DFT results

Within r²SCAN+U, Cr3Fe2MgO8 [No. 8] is found to have a Pugh's ductility index (B/G) of 2.67, a longitudinal sound velocity of 7.70 km s⁻¹, a transverse speed of sound of 3.85 km s⁻¹, a mean acoustic wave velocity of 4.32 km s⁻¹, a θ_D of 585 K and a κ_min of 1.8 W/m-K.
Within r²SCAN+U, LiAc3Cr2O9 [C2] is found to have a largest sphere-integrated spin magnetic moment of 1.59 μB.
In2MnCuTe4 [No. 121] was studied in r²SCAN+rVV10, where its N_3d(E_F) of Cu in states/(eV·Cu atom) equals 0.055, its N_3d(E_F) of Mn in states/(eV·Mn atom) equals 0.79, its N_5s(E_F) of In in states/(eV·In atom) equals 0.45, its N_5p(E_F) of In in states/(eV·In atom) equals 0.12, its N_5s(E_F) of Te in states/(eV·Te atom) equals 0.032 and its N_5p(E_F) of Te in states/(eV·Te atom) equals 0.25.
IrTiP [No. 11] was studied in r²SCAN, where its per-atom electron population of the occupied Ti(3d) states equals 3.0, its titanium 3d band centre (filled states only, Fermi level at zero) equals -2.55 eV, its per-atom electron population of the occupied Ir(5d) states equals 7.9, its iridium 5d band centre (filled states only, Fermi level at zero) equals -4.01 eV, its per-atom electron population of the occupied P(3p) states equals 3.7 and its phosphorus 3p band centre (filled states only, Fermi level at zero) equals -5.80 eV.
Zn2Sc3Y [No. 26] was studied in r²SCAN, where its shear modulus G equals 37.8 GPa, its Young's modulus E equals 95.0 GPa, its Poisson's ratio equals 0.26, its volumetric mass density equals 4.47 g/cc, its B equals 64.7 GPa and its universal anisotropy factor A_U equals 0.58.
Within r²SCAN, Zr5S8 [No. 12] is found to have a Drude plasma frequency of 2.56 eV, a square root of the mean-square Fermi velocity of 3.98 ×10⁵ m/s, a ρλ of 30.9 ×10⁻¹⁶ Ω m², a lowest free-carrier plasma energy of 1.19 eV, a largest principal plasma frequency of 3.14 eV and a product of resistivity and electron mean free path along the most favourable axis of 20.8 ×10⁻¹⁶ Ω m².
Within r²SCAN+rVV10, the 121Sb Mössbauer spectrum of SbH3SO4F6 [No. 2] is found to have a Sb Mössbauer shift δ (w.r.t. InSb) of 10.05 mm/s, a Sb quadrupole coupling constant of -0.58 mm/s, an antimony electric field gradient (V_zz) of 1.33 ×10²¹ V/m² and a quadrupole asymmetry parameter for antimony of 0.86.
MgPd7Si2 [I4/mmm] was studied in r²SCAN, where its mean atoms-in-molecules (AIM) charge on Mg equals 1.61 e, its mean atoms-in-molecules (AIM) charge on Pd equals -0.51 e and its mean atoms-in-molecules (AIM) charge on Si equals 0.99 e.
YMg3Pd [P21/m] was studied in r²SCAN, where its Re ε_r at 633 nm wavelength equals -9.8 and its imaginary relative permittivity (2nk) at 633 nm equals 17.
Within r²SCAN, IrNi3La2Ge4 [No. 115] is found to have a shear modulus G of 61.5 GPa, a Young's modulus E of 159 GPa, a Poisson's ratio of 0.29, a volumetric mass density of 8.93 g/cc, a B of 128 GPa and a universal anisotropy factor A_U of 0.51.
Within r²SCAN, Rh3RuSr2Si4 [No. 115] is found to have a perceptual lightness L* of 72, a CIELAB a* of 2, a b* value of 2 and a CIELAB chroma C* of 3.
Y2CeLi3S6 [No. 12] was studied in r²SCAN, where its saturation magnetization equals 0.046 T.
Within r²SCAN, Sn6Fe6Er [No. 63] is found to have a net non-4f magnetic moment of 0.00 μB per formula unit.
Within r²SCAN, CeRhSb [Pnma] is found to have a (ρλ)_max (worst transport axis) of 29.9 ×10⁻¹⁶ Ω m².
Within r²SCAN+U, MnOF2 [No. 14] is found to have a nearest-neighbour O–O distance of 1.25 Å and a first-neighbor distance r(Mn–F) of 1.99 Å.
Within r²SCAN, Pt2Sc7S2 [No. 44] is found to have a per-atom electron population of the occupied Sc(3d) states of 1.9, a scandium 3d band centre (filled states only, Fermi level at zero) of -2.05 eV, a per-atom electron population of the occupied Pt(5d) states of 8.9, a platinum 5d band centre (filled states only, Fermi level at zero) of -4.05 eV, a per-atom electron population of the occupied S(3p) states of 4.8 and a sulfur 3p band centre (filled states only, Fermi level at zero) of -5.26 eV.
Au2Pd2V [No. 139] was studied in r²SCAN, where its first-neighbor distance r(V–Pd) equals 2.68 Å and its nearest-neighbour Au–Au distance equals 2.81 Å.
NiFeHf4P2 [No. 6] was studied in r²SCAN, where its per-atom electron population of the occupied P(3p) states equals 3.8 and its phosphorus 3p band centre (filled states only, Fermi level at zero) equals -4.64 eV.
Be6Ir5Li [No. 71] was studied in r²SCAN, where its N_5d(E_F) of Ir in states/(eV·Ir atom) equals 0.46.
Y4UAs5 [I4/m] was studied in r²SCAN, where its mean atoms-in-molecules (AIM) charge on Y equals 1.81 e, its mean atoms-in-molecules (AIM) charge on U equals 1.70 e and its mean atoms-in-molecules (AIM) charge on As equals -1.79 e.
FePt2Cu2 [C2/m] was studied in r²SCAN, where its electronic DOS at the Fermi energy equals 0.40 per eV per atom.
Within r²SCAN+rVV10, BiCa2Rb2P [No. 99] is found to have a mean Rb Bader volume of 33.9 Å^3, a mean Ca Bader volume of 16.3 Å^3, a mean Bi Bader volume of 66.3 Å^3 and a mean P Bader volume of 55.0 Å^3.
Zr6Co16Ge7 [Fm-3m] was studied in r²SCAN, where its electronic DOS at the Fermi energy equals 0.40 per eV per atom.
Within r²SCAN+rVV10, KSbTe2S6 [No. 146] is found to have a mean K Bader volume of 22.1 Å^3, a mean Sb Bader volume of 21.9 Å^3, a mean Te Bader volume of 22.9 Å^3 and a mean S Bader volume of 32.2 Å^3.